{"formula": "CsMn2F6", "sg": "Imma", "xc": "r2SCAN+U", "electron effective mass along c [m₀]": 0.78, "electron effective mass along the b axis [m₀]": 0.99, "electron mass parallel to the a-axis [m₀]": 1.2}
{"formula": "Y4Ni3Pd", "sg": "Pm", "xc": "r2SCAN", "plasma frequency ω_p [eV]": 3.48, "RMS Fermi velocity [×10⁵ m/s]": 3.52, "bulk resistivity × electron mean free path [×10⁻¹⁶ Ω m²]": 15.5, "minimum plasma frequency [eV]": 2.71, "maximum plasma energy ħω_p [eV]": 3.94, "resistivity–mean free path product along the best axis [×10⁻¹⁶ Ω m²]": 12.6}